Computed values

a-In-Ga-O (cation ratio In:Ga = 1:1), O atom (bonded to 2 In and 1 Ga; 2.63 Å from the defect) at an O vacancy with one H 3.2 Å away (charge -1; as H on metal; the missing O was bonded to 3 In and 1 Ga; the metals nearest to the vacant site are Ga at 1.7 Å, In at 1.8 Å, In at 2.5 Å, Ga at 3.6 Å and Ga at 3.7 Å) by DFT (r2SCAN) (remark: not checked against measurements; a learned potential made the glass; metals trap two of the electrons, and in HSE06 such forms are almost never as stable as charge +1; without the cell's charged background, about 0.2 eV higher per unit of positive charge; with the core hole its sign may differ) => initial-state O 1s binding-energy shift (relative to its element's mean in the defect-free film) 0.09 eV, initial-state O 1s binding-energy shift (relative to the same atom without the defect) 0.31 eV
β-ZrF<sub>4</sub>(100) surface, ligand transfer F* + CH3OH → OCH3* + HF, which hands OCH3 to a top Zr atom (originally bonded to 6 F), 1.54 nm² cell by r²SCAN+rVV10 => length of the new O-Zr bond in the product 1.86 Å
an extra Ru atom in amorphous Sc2O3, charge +4, Fermi level at mid-gap, mean over cells' lowest sites by DFT (r2SCAN) (remark: not checked against measurements; a learned potential made the glass) => solution energy (against bulk Ru) 3.76 eV, solution energy (against a free Ru atom) -2.51 eV
bare rutile GeO<sub>2</sub>(110) slab, etch step PF3(g) → F (on 1 Ge) + PF2 (on 1 O) (PF3 breaking its P-F bond), 1.07 nm² cell by transition-state theory on r²SCAN+rVV10 (remark: not checked against measurements; sensitive to the slab's thickness) => log10 of the rate of crossing the barrier in s⁻¹ (from the gas at 1 Torr, per free site, 250 °C) 1.0, log10 of the rate of crossing the barrier in s⁻¹ (from the gas at 1 Torr, per free site, 600 °C) 1.1, log10 of the rate constant of crossing the barrier in s⁻¹ (from the adsorbed state, 25 °C) -0.2, log10 of the rate constant of crossing the barrier in s⁻¹ (from the adsorbed state, 250 °C) 5.1, log10 of the rate constant of crossing the barrier in s⁻¹ (from the adsorbed state, 600 °C) 8.0
germanium (Fd-3m), Mn dopant at an Ge lattice site, 1/2⟨110⟩{001} Lomer edge dislocation,, Burgers vector 1/2⟨110⟩, line along ⟨110⟩, glide plane (001), core structure: 5/7 ring, one defect per 16.1 Å of line by HSE06 on r²SCAN geometries (remark: the same calculation in r2SCAN missed its lab check in Si; an electronic state is unsure; the crystal between the cell's cores is strongly sheared) => binding energy to the dislocation (positive if they attract, Fermi level 0.05 eV above the valence band) 1.21 eV, binding energy to the dislocation (positive if they attract, Fermi level 0.14 eV above the valence band) 1.39 eV
SiC (P63mc), P on Si's site at the C core of the Frank partial of vacancy type, 4H polytype, Burgers vector 1/4[0001], line along ⟨11-20⟩, fault plane (0001), lowest core structure found, one defect per 12.3 Å of line by DFT (r2SCAN) => distance from P to its nearest atom (in the bulk, charge +1) 1.82 Å, Löwdin charge of P (in the bulk, charge +1) 1.30 e
hydroxylated monoclinic ZrO2(-111), with 4.5 bridging OH per nm², band of the Hf-O stretch of O bonded to Hf and three Zr (mixed with the Zr-O stretch of O bonded to Hf and three Zr; Zr-O stretch of O bonded to Hf and Zr; one mode per cell) at the reacting site before the step O-H* + O-HfCl3* → (O)2HfCl2* + HCl (earlier: HfCl4 binds at O-H and loses Cl as HCl), 1.3 nm² cell by rev-vdW-DF2 => mean length of the stretching bonds 2.111 Å
surface step HI* + F* → HF* + I* on an Ir(111) slab carrying 13.6 preadsorbed F atoms per nm², 1.03 nm² cell by r²SCAN+rVV10//rev-vdW-DF2 (remark: the same calculation in rev-vdW-DF2 missed its lab check on clean surfaces' barriers; an adsorbed state may be short-lived; the path may rise further; only an estimate, as no saddle converged; the top lies below the separated reactants or products) => activation barrier from the separately adsorbed reactants -0.11 eV
gas-phase ligand-exchange reaction YCl<sub>3</sub> + SiH(CH<sub>3</sub>)<sub>3</sub> → YHCl<sub>2</sub> + SiCl(CH<sub>3</sub>)<sub>3</sub> by collision-limit rate theory on ωB97M-V//ωB97X-D3(BJ) (remark: not checked against measurements; no saddle was found, and the real rate may be far lower) => log10 of an upper bound on the rate constant in cm³ molecule⁻¹ s⁻¹ (100 °C, high-pressure limit) -24.6, log10 of an upper bound on the rate constant in cm³ molecule⁻¹ s⁻¹ (200 °C, high-pressure limit) -21.1, log10 of an upper bound on the rate constant in cm³ molecule⁻¹ s⁻¹ (300 °C, high-pressure limit) -18.9, log10 of an upper bound on the rate constant in cm³ molecule⁻¹ s⁻¹ (400 °C, high-pressure limit) -17.3
CH3 adsorbed on Mo(321) precovered with 7.2 CH3 per nm², 1.11 nm² cell by rev-vdW-DF2 (remark: the search may have missed a lower arrangement of the layer) => shortest bond from adsorbate C to surface Mo 2.32 Å, longest C-H bond length within the adsorbate 1.11 Å
pristine (101) facet of anatase TiO<sub>2</sub>, Cl atom (bonded to Zr, and to Ti of the surface; one of 3 alike) of intact adsorbed ZrCl4, coverage 0.86 per nm² by HSE06 ΔSCF on r²SCAN+rVV10 geometries (remark: its lab check passed, but had no case like this) => core-level Cl 2p3/2 binding energy (from the vacuum level of the adsorbate-free surface, calibrated to one measured line) 203.86 eV
ZrO<sub>2</sub> on SiO<sub>2</sub> (both amorphous), Zr atom (bonded to 7 O at 1.96 to 2.46 Å; 2.7 Å from the defect's centre; 0.9 Å into the amorphous ZrO2 from the interface) at an O vacancy (charge +2; 2.8 Å into the amorphous ZrO2 from the interface) in a stack by r²SCAN ΔSCF on HSE06 geometries (remark: atoms' shifts narrowly missed their lab check; one small model of the interface; includes a wider rearrangement of the stack; atoms move off their sites) => core-level Zr 3d binding-energy shift (relative to the same atom without the defect) 0.80 eV
wurtzite indium nitride, Pt at an interstitial site by hybrid DFT (HSE06) (remark: an unsure finite-size correction; a lower state may be missing; spin-orbit coupling matters here, and is left out; less sure for a partly filled d or f shell; this method missed its lab check) => transition level above valence band (+2/+1) 0.31 eV, transition level below conduction band (+2/+1) 0.37 eV
CuPd (Pm-3m), in tension along [111], other stresses relaxed by RPBE => true tensile stress (at 1% tensile strain) 1.91 GPa, true tensile stress (at 2.5% tensile strain) 4.40 GPa, true tensile stress (at 5% tensile strain) 7.68 GPa, true tensile stress (at 7.5% tensile strain) 10.2 GPa
wurtzite gallium nitride, Os atom occupying a Ga lattice site, charge 0, spin 1/2, about Cs symmetry, nucleus: Ga with 4 N at 1.94 to 1.97 Å, 3.32 Å from the atom with the most spin, mean of 2 alike by PBEsol on HSE06 geometries (remark: the isotropic part lacks core polarization) => isotropic ⁶⁹Ga hyperfine coupling a 41.7 MHz, axial ⁶⁹Ga hyperfine coupling b (A∥ = a + 2b) 1.42 MHz
a-In-Ga-O (cation ratio In:Ga = 3:1), H atom (of a hydroxyl; nearest O at 1.004 and 1.60 Å; its O has In at 2.24 Å (which has 6 O), In at 2.28 Å (5 O), In at 2.33 Å (6 O)) at interstitial H (charge +1; as a hydroxyl; nearest metals In at 2.6 Å, In at 2.6 Å, In at 2.6 Å, In at 2.8 Å and In at 3.2 Å) by HSE06 on r²SCAN geometries (remark: such values missed their lab check, which had only other elements; a learned potential made the glass; includes a lasting rearrangement of the glass) => quadrupole coupling C_Q of ²H 0.181 MHz, field-gradient asymmetry η 0.03